DFT results

InGaZnO4 in the amorphous phase, In atom (neighbours O at 2.13, 2.13, 2.21, 2.21 and 2.26 Å; nearest metal Zn at 3.11 Å; 4.39 Å from the defect) at an O vacancy holding two H (charge +1; as H2; the missing O was bonded to 2 In and 1 Ga; nearest metals In at 2.1 Å, Ga at 2.3 Å, In at 3.0 Å, Ga at 3.7 Å and Ga at 3.8 Å) / HSE06 on r2SCAN geometries (remark: a learned potential made the glass; it may ionize in a larger cell; this form is never the stable one in HSE06) / net s spin on the atom (in its PAW sphere) 0.002 electrons / net p spin on the atom (in its PAW sphere) 0.000 electrons / net d spin on the atom (in its PAW sphere) 0.000 electrons
amorphous 2:1:1 indium-gallium-zinc oxide, O atom (neighbours In at 2.17 Å (which has 5 O), In at 2.21 Å (5 O), In at 2.21 Å (5 O), In at 2.25 Å (6 O); 2.99 Å from the defect) at an O vacancy (charge +1; the missing O was bonded to 1 In, 1 Ga and 1 Zn; nearest metals Zn at 1.7 Å, Ga at 2.0 Å, In at 2.2 Å, Ga at 2.8 Å and Zn at 3.5 Å) / LAK on r2SCAN geometries (remark: a learned potential made the glass; it may ionize in a larger cell; this form is never the stable one in HSE06) / net s spin on the atom (in its PAW sphere) 0.004 electrons / net p spin on the atom (in its PAW sphere) 0.041 electrons
amorphous gallium-zinc oxide (1:2 Ga:Zn), Zn atom (neighbours O at 1.93, 1.97 and 2.03 Å; nearest metal Zn at 2.78 Å; 1.8 Å from the defect) at an O vacancy (charge +1; the missing O was bonded to 4 Zn; nearest metals Zn at 1.8 Å, Zn at 2.2 Å, Zn at 2.2 Å, Zn at 2.5 Å and Zn at 3.3 Å) / r2SCAN (remark: a learned potential made the glass; it may ionize in a larger cell; this form is never the stable one in HSE06) / net s spin on the atom (in its PAW sphere) 0.042 electrons / net p spin on the atom (in its PAW sphere) 0.023 electrons / net d spin on the atom (in its PAW sphere) 0.006 electrons
amorphous 3:2:1 indium-gallium-zinc oxide, Ga atom (neighbours O at 1.80, 1.85 and 1.88 Å; nearest metal Ga at 2.73 Å; 1.9 Å from the defect) at an O vacancy (charge +1; the missing O was bonded to 2 In and 2 Ga; nearest metals Ga at 1.8 Å, Ga at 1.9 Å, In at 2.2 Å, In at 2.4 Å and Ga at 3.5 Å) / r2SCAN (remark: a learned potential made the glass; this form is never the stable one in HSE06) / net s spin on the atom (in its PAW sphere) 0.026 electrons / net p spin on the atom (in its PAW sphere) 0.060 electrons / net d spin on the atom (in its PAW sphere) 0.023 electrons
amorphous gallium-zinc oxide (5:1 Ga:Zn), Ga atom (neighbours O at 1.79, 1.82, 1.89 and 1.90 Å; nearest metal Ga at 2.89 Å; 4.72 Å from the defect) at an O vacancy (charge +1; the missing O was bonded to 3 Ga; nearest metals Ga at 1.6 Å, Ga at 2.7 Å, Ga at 2.8 Å, Ga at 3.1 Å and Ga at 3.4 Å) / r2SCAN (remark: a learned potential made the glass; this form is never the stable one in HSE06) / net s spin on the atom (in its PAW sphere) 0.001 electrons / net p spin on the atom (in its PAW sphere) 0.001 electrons / net d spin on the atom (in its PAW sphere) 0.000 electrons
amorphous indium-zinc oxide (5:1 In:Zn), In atom (neighbours O at 2.14, 2.19, 2.19, 2.19, 2.25 and 2.27 Å; nearest metal In at 3.21 Å; 4.84 Å from the defect) at an O vacancy (charge +1; the missing O was bonded to 4 In; nearest metals In at 1.9 Å, In at 2.1 Å, In at 2.4 Å, In at 2.9 Å and In at 3.7 Å) / LAK on r2SCAN geometries (remark: a learned potential made the glass; it may ionize in a larger cell; this form is never the stable one in HSE06) / net s spin on the atom (in its PAW sphere) 0.003 electrons / net p spin on the atom (in its PAW sphere) 0.001 electrons / net d spin on the atom (in its PAW sphere) 0.000 electrons
amorphous Ga-Zn oxide (Ga:Zn = 1:1), O atom (neighbours Ga at 1.91 Å (which has 4 O), Ga at 1.93 Å (4 O), Zn at 2.07 Å (4 O), Zn at 2.24 Å (4 O); 2.84 Å from the defect) at an O vacancy (charge +1; the missing O was bonded to 1 Ga and 3 Zn; nearest metals Zn at 1.6 Å, Zn at 1.7 Å, Zn at 2.4 Å, Ga at 3.1 Å and Ga at 3.3 Å) / HSE06 on r2SCAN geometries (remark: a learned potential made the glass; this form is never the stable one in HSE06) / net s spin on the atom (in its PAW sphere) 0.004 electrons / net p spin on the atom (in its PAW sphere) 0.027 electrons
amorphous 1:1:2 indium-gallium-zinc oxide, H atom (neighbours Ga at 1.69 Å (which has 3 O), Zn at 1.85 Å (3 O), Zn at 1.92 Å (3 O); nearest O at 2.55 and 2.73 Å) at an O vacancy holding one H (charge 0; as H on metal; the missing O was bonded to 1 Ga and 3 Zn; nearest metals Zn at 1.8 Å, Ga at 1.8 Å, Zn at 2.9 Å, Zn at 3.4 Å and Zn at 3.4 Å) / LAK on r2SCAN geometries (remark: a learned potential made the glass; this form is never the stable one in HSE06) / net s spin on the atom (in its PAW sphere) 0.001 electrons
amorphous In-Ga-Zn oxide (In:Ga:Zn = 1:2:1), O atom (neighbours Ga at 1.84 Å (which has 4 O), Ga at 1.92 Å (4 O), Zn at 2.02 Å (4 O); 2.56 Å from the defect) at interstitial H (charge 0; as H on metal; nearest metals Zn at 1.7 Å, Ga at 2.5 Å, Ga at 2.8 Å, Ga at 2.9 Å and In at 2.9 Å) / LAK on r2SCAN geometries (remark: a learned potential made the glass; this form is never the stable one in HSE06) / net s spin on the atom (in its PAW sphere) 0.003 electrons / net p spin on the atom (in its PAW sphere) 0.054 electrons
Ga2O3 in the amorphous phase, Ga atom (neighbours O at 1.82, 1.83, 1.87 and 1.88 Å; nearest metal Ga at 2.90 Å; 4.58 Å from the defect) at an O vacancy holding one H (charge 0; as H on metal; the missing O was bonded to 4 Ga; nearest metals Ga at 1.6 Å, Ga at 2.0 Å, Ga at 2.2 Å, Ga at 2.2 Å and Ga at 3.3 Å) / HSE06 on r2SCAN geometries (remark: a learned potential made the glass; it may ionize in a larger cell; this form is never the stable one in HSE06) / net s spin on the atom (in its PAW sphere) 0.005 electrons / net p spin on the atom (in its PAW sphere) 0.005 electrons / net d spin on the atom (in its PAW sphere) 0.001 electrons
amorphous 1:3:2 indium-gallium-zinc oxide, H atom (neighbours Ga at 1.56 Å (which has 3 O), Ga at 1.95 Å (3 O); nearest O at 2.52 and 2.66 Å) at an O vacancy holding one H (charge 0; as H on metal; the missing O was bonded to 2 Ga and 1 Zn; nearest metals Ga at 1.7 Å, Zn at 1.9 Å, Ga at 1.9 Å, Ga at 2.9 Å and Zn at 3.5 Å) / r2SCAN (remark: a learned potential made the glass; this form is never the stable one in HSE06) / net s spin on the atom (in its PAW sphere) 0.028 electrons
amorphous In-Ga oxide (In:Ga = 2:1), Ga atom (neighbours O at 1.82, 1.86 and 1.88 Å; nearest metal In at 3.25 Å; 2.13 Å from the defect) with the most spin in its sphere at an O vacancy (charge +1; the missing O was bonded to 1 In and 2 Ga; nearest metals Ga at 2.1 Å, Ga at 2.5 Å, In at 2.6 Å, In at 3.3 Å and Ga at 3.3 Å) / HSE06 on r2SCAN geometries (remark: a learned potential made the glass; it may ionize in a larger cell; this form is never the stable one in HSE06) / net s spin on the atom (in its PAW sphere) 0.121 electrons / net p spin on the atom (in its PAW sphere) 0.099 electrons / net d spin on the atom (in its PAW sphere) 0.003 electrons
amorphous In-Ga-Zn oxide (In:Ga:Zn = 1:1:4), O atom (neighbours Ga at 1.83 Å (which has 4 O), Zn at 1.95 Å (4 O), Zn at 2.11 Å (5 O); 2.41 Å from the defect) with the most spin in its sphere at interstitial H (charge 0; as H on metal; nearest metals Zn at 1.7 Å, Zn at 1.8 Å, Ga at 3.1 Å, Ga at 3.2 Å and Zn at 3.7 Å) / r2SCAN (remark: a learned potential made the glass; the structure isn't a minimum in HSE06; this form is never the stable one in HSE06) / net s spin on the atom (in its PAW sphere) 0.005 electrons / net p spin on the atom (in its PAW sphere) 0.180 electrons
amorphous 5:1:6 indium-gallium-zinc oxide, Ga atom (neighbours O at 1.81, 1.83 and 1.87 Å; nearest metal In at 3.02 Å; 1.81 Å from the defect) with the most spin in its sphere at an O vacancy (charge +1; the missing O was bonded to 2 In, 1 Ga and 1 Zn; nearest metals Ga at 1.8 Å, In at 2.0 Å, Zn at 2.4 Å, In at 2.7 Å and In at 3.6 Å) / HSE06 on r2SCAN geometries (remark: a learned potential made the glass; this form is never the stable one in HSE06) / net s spin on the atom (in its PAW sphere) 0.062 electrons / net p spin on the atom (in its PAW sphere) 0.097 electrons / net d spin on the atom (in its PAW sphere) 0.013 electrons
amorphous In-Ga-Zn oxide (In:Ga:Zn = 1:4:1), Ga atom (neighbours O at 1.83, 1.84 and 1.86 Å; nearest metal Zn at 2.81 Å; 1.77 Å from the defect) with the most spin in its sphere at an O vacancy (charge +1; the missing O was bonded to 2 Ga and 1 Zn; nearest metals Zn at 1.8 Å, Ga at 1.8 Å, Ga at 2.3 Å, Zn at 3.5 Å and In at 3.6 Å) / HSE06 on r2SCAN geometries (remark: a learned potential made the glass; this form is never the stable one in HSE06) / net s spin on the atom (in its PAW sphere) 0.097 electrons / net p spin on the atom (in its PAW sphere) 0.115 electrons / net d spin on the atom (in its PAW sphere) 0.013 electrons
amorphous gallium-zinc oxide (1:5 Ga:Zn), O atom (neighbours Ga at 1.82 Å (which has 3 O), Zn at 1.91 Å (4 O), Zn at 1.92 Å (4 O); 2.76 Å from the defect) at an O vacancy (charge +1; the missing O was bonded to 2 Ga and 1 Zn; nearest metals Ga at 1.8 Å, Ga at 2.0 Å, Zn at 2.6 Å, Zn at 3.0 Å and Zn at 3.4 Å) / HSE06 on r2SCAN geometries (remark: a learned potential made the glass; this form is never the stable one in HSE06) / net s spin on the atom (in its PAW sphere) 0.007 electrons / net p spin on the atom (in its PAW sphere) 0.068 electrons
amorphous In-Ga-Zn oxide (In:Ga:Zn = 1:3:6), O atom (neighbours Ga at 1.84 Å (which has 4 O), Ga at 1.84 Å (4 O), Zn at 1.96 Å (3 O); 3.66 Å from the defect) at an O vacancy holding one H (charge 0; as H on metal; the missing O was bonded to 4 Zn; nearest metals Zn at 2.0 Å, Zn at 2.0 Å, Zn at 2.0 Å, Zn at 2.2 Å and Zn at 3.2 Å) / LAK on r2SCAN geometries (remark: a learned potential made the glass; it may ionize in a larger cell; this form is never the stable one in HSE06) / net s spin on the atom (in its PAW sphere) 0.005 electrons / net p spin on the atom (in its PAW sphere) 0.035 electrons
amorphous gallium-zinc oxide (2:1 Ga:Zn), O atom (neighbours Ga at 1.90 Å (which has 4 O), Ga at 1.91 Å (3 O), Ga at 1.94 Å (4 O); 2.68 Å from the defect) at an O vacancy holding one H (charge 0; as H on metal; the missing O was bonded to 2 Ga and 1 Zn; nearest metals Zn at 1.9 Å, Ga at 2.0 Å, Ga at 2.5 Å, Ga at 2.7 Å and Ga at 3.2 Å) / HSE06 on r2SCAN geometries (remark: a learned potential made the glass; this form is never the stable one in HSE06) / net s spin on the atom (in its PAW sphere) 0.008 electrons / net p spin on the atom (in its PAW sphere) 0.067 electrons
amorphous 3:1:1 indium-gallium-zinc oxide, In atom (neighbours O at 1.98, 2.04, 2.09 and 2.10 Å; nearest metal In at 3.06 Å; 2.56 Å from the defect) at an O vacancy (charge +1; the missing O was bonded to 4 In; nearest metals In at 2.1 Å, In at 2.2 Å, In at 2.6 Å, In at 2.6 Å and In at 3.7 Å) / LAK on r2SCAN geometries (remark: a learned potential made the glass; the structure isn't a minimum in HSE06; it may ionize in a larger cell; this form is never the stable one in HSE06) / net s spin on the atom (in its PAW sphere) 0.003 electrons / net p spin on the atom (in its PAW sphere) -0.002 electrons / net d spin on the atom (in its PAW sphere) 0.000 electrons
amorphous indium-zinc oxide (1:2 In:Zn), In atom (neighbours O at 2.06, 2.08, 2.15, 2.18 and 2.40 Å; nearest metal Zn at 3.03 Å; 3.04 Å from the defect) at interstitial H (charge 0; as H on metal; nearest metals Zn at 2.2 Å, In at 2.5 Å, In at 2.6 Å, In at 2.9 Å and Zn at 3.0 Å) / HSE06 on r2SCAN geometries (remark: a learned potential made the glass; the structure isn't a minimum in HSE06; this form is never the stable one in HSE06) / net s spin on the atom (in its PAW sphere) -0.001 electrons / net p spin on the atom (in its PAW sphere) -0.001 electrons / net d spin on the atom (in its PAW sphere) 0.000 electrons
amorphous 2:1:2 indium-gallium-zinc oxide, In atom (neighbours O at 2.11, 2.14, 2.15 and 2.30 Å; nearest metal Ga at 2.97 Å; 1.7 Å from the defect) with the most spin in its sphere at an O vacancy (charge +1; the missing O was bonded to 2 In and 1 Ga; nearest metals In at 1.7 Å, In at 2.1 Å, Ga at 2.1 Å, Ga at 3.2 Å and Zn at 3.4 Å) / HSE06 on r2SCAN geometries (remark: a learned potential made the glass; it may ionize in a larger cell; this form is never the stable one in HSE06) / net s spin on the atom (in its PAW sphere) 0.095 electrons / net p spin on the atom (in its PAW sphere) 0.058 electrons / net d spin on the atom (in its PAW sphere) 0.010 electrons
amorphous indium-gallium oxide (1:5 In:Ga), O atom (neighbours Ga at 1.82 Å (which has 4 O), Ga at 2.04 Å (4 O), Ga at 2.05 Å (4 O); 1.6 Å from the defect) at an O vacancy (charge +1; the missing O was bonded to 3 Ga; nearest metals Ga at 1.5 Å, Ga at 1.9 Å, Ga at 2.1 Å, Ga at 3.2 Å and Ga at 3.5 Å) / r2SCAN (remark: a learned potential made the glass; this form is never the stable one in HSE06) / net s spin on the atom (in its PAW sphere) 0.015 electrons / net p spin on the atom (in its PAW sphere) 0.076 electrons
amorphous In-Ga oxide (In:Ga = 1:1), Ga atom (neighbours O at 1.80, 1.85 and 1.86 Å; nearest metal In at 2.95 Å; 1.65 Å from the defect) with the most spin in its sphere at an O vacancy (charge +1; the missing O was bonded to 2 In and 1 Ga; nearest metals Ga at 1.7 Å, In at 1.9 Å, In at 2.7 Å, Ga at 3.1 Å and Ga at 3.2 Å) / LAK on r2SCAN geometries (remark: a learned potential made the glass; this form is never the stable one in HSE06) / net s spin on the atom (in its PAW sphere) 0.071 electrons / net p spin on the atom (in its PAW sphere) 0.094 electrons / net d spin on the atom (in its PAW sphere) 0.010 electrons
amorphous indium-zinc oxide (2:1 In:Zn), O atom (neighbours In at 2.15 Å (which has 4 O), In at 2.17 Å (6 O), In at 2.17 Å (5 O), In at 2.22 Å (5 O); 3.5 Å from the defect) at an O vacancy (charge +1; the missing O was bonded to 2 In and 1 Zn; nearest metals Zn at 2.0 Å, In at 2.0 Å, In at 2.0 Å, In at 3.6 Å and Zn at 3.6 Å) / HSE06 on r2SCAN geometries (remark: a learned potential made the glass; the structure isn't a minimum in HSE06; it may ionize in a larger cell; this form is never the stable one in HSE06) / net s spin on the atom (in its PAW sphere) 0.005 electrons / net p spin on the atom (in its PAW sphere) 0.043 electrons